Computed values

Within DFT-r2SCAN, SrMgRh2Ga2 (P-3m1, #164) is found to have a reflectivity (450 nm) of 47 %, a reflectivity (550 nm) of 59 %, a reflectivity (633 nm) of 60 % and a reflectivity (650 nm) of 57 %.
InSn (P4/mmm) was studied in DFT-r2SCAN, where its theoretical bandgap energy equals 0.00 eV. In experiments on InSn (phase not stated), the band gap is 0 eV (a metal, no gap).
Within DFT-r2SCAN, Ti3Ni2Au3 (P-62m, #189) is found to have an abs. cross section per particle volume (small sphere in water, 400–700 nm) of 12 μm²/μm³ and an abs. cross section per particle volume (small sphere in water, 700–1350 nm) of 4.3 μm²/μm³.
Within r²SCAN+rVV10 shifted to the HSE06 gap, Sr2ZnSbAs (Cmc2_1, #36) is found to have a theoretical offset of the absorption onset above the band gap of 1.13 eV, a photon energy hν at the 10 per micron onset of direct absorption of 2.15 eV, an α_dir(589 nm) of 9.4 per μm and an ideal solar cell efficiency for a 0.5 μm thick absorber with direct absorption only of 7.5 %.
Within r²SCAN+rVV10, Tl2Mg(CO3)2 (R-3) is found to have a mean Tl Bader volume of 29.8 Å3, a mean Mg Bader volume of 4.6 Å3, a mean C Bader volume of 3.2 Å3 and a mean O Bader volume of 14.2 Å3.
Mo2Fe3Ni (P6_3/mmc, #194) was studied in DFT-r2SCAN, where its interband part of Im ε(ω) at a photon energy of 0.5 eV equals 111, its interband part of Im ε(ω) at a photon energy of 0.75 eV equals 92, its interband part of Im ε(ω) at a photon energy of 1 eV equals 58, its interband part of Im ε(ω) at a photon energy of 1.25 eV equals 51, its interband part of Im ε(ω) at a photon energy of 1.5 eV equals 44 and its interband part of Im ε(ω) at a photon energy of 2 eV equals 33.
Within r²SCAN+rVV10, KAuSe3 (C2/c, #15) is found to have a K 3p PDOS per atom integrated over occupied states of 6.0, a centre of gravity of the occupied K 3p states with respect to the top of the valence band of -13.60 eV, an Au 5d PDOS per atom integrated over occupied states of 9.6, a centre of gravity of the occupied Au 5d states with respect to the top of the valence band of -3.36 eV, a Se 4p PDOS per atom integrated over occupied states of 4.4 and a centre of gravity of the occupied Se 4p states with respect to the top of the valence band of -2.70 eV.
FeSeS (P2_13, #198) was studied in DFT-r2SCAN, where its bulk modulus B_0 equals 138 GPa.
Within DFT-r2SCAN, Ba2Pt4Zn3Ge (P-4m2, #115) (remark: elastically unstable) is found to have an elastic stiffness C11 of 116 GPa, an elastic stiffness C12 of 44.6 GPa, an elastic stiffness C13 of 86.0 GPa, an elastic stiffness C33 of 122 GPa, an elastic stiffness C44 of 32.0 GPa and an elastic stiffness C66 of -13.8 GPa.
Within DFT-r2SCAN, Nb3Ru4Ge (R-3m) is found to have a Ge 4p PDOS per atom integrated over occupied states of 2.8 and an occupied Ge 4p band center relative to the Fermi level of -4.88 eV.
Within r²SCAN+rVV10, C17H13Cl2NO4 (P-1) is found to have an energy above the convex hull of 294 meV/atom, an E_coh per atom of 5.09 eV per atom and a density of 1.59 g/cm^3.
Co5Pd (C2/m, #12) was studied in DFT-r2SCAN, where its smallest cobalt–cobalt separation d_min equals 2.42 Å and its smallest palladium–palladium separation d_min equals 2.55 Å.
C11H6F5NO2 (P-1, #2) was studied in r²SCAN+rVV10, where its hole effective mass along the a axis equals 3.0 m_e and its m*_h,∥c equals 6.3 m_e.
Within r²SCAN+U+rVV10, BaMnSn2F8 (P-1, #2) is found to have a magnitude of the Mn spin magnetic moment with spin-orbit coupling of 4.19 μB.
Within DFT-r2SCAN, NiCoVS4 (Imma, #74) is found to have a Ni 3d PDOS per atom integrated over occupied states of 8.7, an occupied Ni 3d band center relative to the Fermi level of -1.86 eV, a Co 3d PDOS per atom integrated over occupied states of 7.7, an occupied Co 3d band center relative to the Fermi level of -1.91 eV, a V 3d PDOS per atom integrated over occupied states of 3.7 and an occupied V 3d band center relative to the Fermi level of -2.21 eV.
Within r²SCAN+rVV10, CsCdRuBr6 (C2) is found to have a Br 4p PDOS per atom integrated over occupied states of 5.5 and a centre of gravity of the occupied Br 4p states with respect to the top of the valence band of -2.68 eV.